tetragonal ordered Sc0.5Al0.5N (P4/mmm), (001) in-plane biaxial strain of +1.6%
functional: TASK
calculated direct band gap: 1.575 eV

TiPtS2Se2 (Cm)
functional: vdW-DF-cx
calculated direct band gap: 0.635 eV

pseudowollastonite-type SrSiO3
functional: r²SCAN+D3(BJ)
calculated direct band gap: 5.382 eV

orthorhombic InGaO3 (Cmc21), under uniaxial strain of +1.5% in the [100] direction, other dimensions fixed
functional: HSE06+D3(BJ)
calculated direct band gap: 3.424 eV
strain energy per atom: 2.304 meV/atom
uniaxial stress (tension positive): 3.977 GPa
measured: unstrained InGaO3 (β-Ga2O3 type, C2/m): band gap = 3.3 eV (approximate)

trigonal Mg2HgZnS4 (P3m1)
functional: r2SCAN
calculated direct band gap: 1.570 eV

chalcopyrite-type CuPN2, under uniaxial strain of -3.6% in the [001] direction, other dimensions fixed
functional: rMGGAC
calculated direct band gap: 2.208 eV

Pb2Sn2SeTe3 (R-3m)
functional: HSE06
calculated direct band gap: 0.564 eV

orthorhombic NH4At (Imm2), (001) in-plane biaxial strain of +1%
functional: PBEsol0
calculated direct band gap: 4.422 eV

triclinic In2Si4O11 (P-1)
functional: sX-LDA
calculated direct band gap: 3.730 eV

MgZnSe2 (R3m), -3.6% biaxial strain in the (0001) plane
functional: PBEsol+U
calculated direct band gap: 1.867 eV

HgZnSe2 (I-42d), at 4.5 GPa
functional: HISS
calculated direct band gap: 1.553 eV

triclinic BaAg2GeSSe3 (P1), uniaxial strain ∥ [100]: +1%
functional: r²SCAN+D3(BJ)
calculated direct band gap: 0.863 eV

rhombohedral Pb4CdSTe4 (R-3m), (0001) in-plane biaxial strain of +0.8%
functional: DD-r²SCANH
calculated direct band gap: 1.126 eV

monoclinic In3Ga2P2Sb3 (C2)
functional: PBEsol
remark: doubtful: the gap is so narrow that the bands may be crossed or inverted
calculated direct band gap: 0.107 eV

rhombohedral RbNa4AuP2 (R-3m)
functional: r2SCAN
calculated direct band gap: 1.092 eV

hexagonal BiSeCl (P63mc)
functional: HSE06@PBE
calculated direct band gap: 1.846 eV

tetragonal SrGaScS4 (P4/nbm)
functional: HSE06
calculated direct band gap: 3.671 eV
hole conductivity effective mass (directional harmonic mean): 1.415 m₀
arithmetic mean of the Voigt and Reuss shear moduli: 16.95 GPa
polycrystalline Young's modulus (Hill): 43.61 GPa
C11: 53.19 GPa
C12: 17.21 GPa

trigonal InGaAlAs3 (P3m1), under uniaxial strain of +3% in the [0001] direction, other dimensions fixed
functional: HSE06
calculated direct band gap: 0.779 eV

AgCuAl2Se4 (I-4), at 4 GPa
functional: r2SCAN
calculated direct band gap: 1.731 eV

triclinic MgGaAlSeS2Te (P1)
functional: LDA
calculated direct band gap: 2.049 eV

orthorhombic Ca2ThS4 (Cmmm), under uniaxial strain of -4.5% in the [001] direction, other dimensions fixed
functional: HSE06
calculated direct band gap: 3.414 eV

NaInGeO4 (I-4)
functional: evGW0@PBEsol
calculated direct band gap: 5.085 eV

orthorhombic ZnSiN2 (Pna21), +0.5% biaxial strain in the (001) plane
functional: HISS
calculated direct band gap: 6.057 eV

rhombohedral CsAlSbH (R3m), cell parameters taken from RbAlSbH
functional: PBEsol+SOC
calculated direct band gap: 1.678 eV

YPb2BiO6 (C2/m)
functional: HSE06
calculated direct band gap: 2.826 eV

orthorhombic Na2CdBr4 (Cmmm)
functional: PBEsol+D3(BJ)
calculated direct band gap: 3.132 eV

orthorhombic ordered Ga0.125Al0.875N (Cmmm), (001) in-plane biaxial strain of +1%
functional: HSE06
calculated direct band gap: 5.050 eV

Ba2CaZn3O3S3 (R3)
functional: HSE06
calculated direct band gap: 3.648 eV

NOClF4 (I4cm)
functional: vdW-DF2
calculated direct band gap: 1.904 eV

rhombohedral SnCd3S2Se2 (R3m)
functional: HSE06
remark: doubtful
calculated direct band gap: 1.406 eV

monoclinic CdSbO2F (P21/m), (100) in-plane biaxial strain of +1%
functional: HSE06+D3(BJ)
calculated direct band gap: 3.224 eV
strain energy per atom: 1.342 meV/atom
average in-plane stress (tensile positive): 1.420 GPa

rhombohedral HgZn4Se2Te3 (R3m), uniaxial strain ∥ [11-20]: +1.2%
functional: GW (G0W0 from r²SCAN)
calculated direct band gap: 0.645 eV